How well do first-principles methods describe CsTeF5 (Pnma)?

Density
- calculated, DFT-r2SCAN: 4.21 g/cm³
- calculated, r2SCAN+rVV10: 4.47 g/cm³
- lab: 4.12 g/cm³ (orthorhombic, single crystal, measured density)